DFT results

Lu5PtTe4 (space group C2/m)
functional: r²SCAN+rVV10
share of sunlight that a flat surface absorbs: 60 %

tetragonal YZr₂H₃ (space group P4/nmm, #129)
functional: r²SCAN
theoretical band gap: 0.00 eV

orthorhombic ordered Zr₀.₅Ti₀.₅O₂ (space group P2₁2₁2, #18)
functional: r²SCAN, for one domain at 0 K
size of the longitudinal piezoelectric coefficient d along c: 0.0 pC/N

tetragonal PbGaI₅ (space group P4/n, #85)
functional: HSE06
theoretical band gap: 2.47 eV

K2NiF4-type Sr₂HfO₄
functional: HSE06
magnetic moment: 0.00 μB/atom

orthorhombic Ag₂GaS₂Cl (space group Cmc2₁, #36)
functional: DD-r²SCANH with spin-orbit coupling
theoretical band gap: 2.72 eV

monoclinic Na₂MgSnS₄ (space group P2/m, #10)
functional: r²SCAN
volume: 20.2 Å³/atom

monoclinic YBrCl₆ (space group C2/c, #15)
functional: r²SCAN+rVV10
volume: 30.0 Å³/atom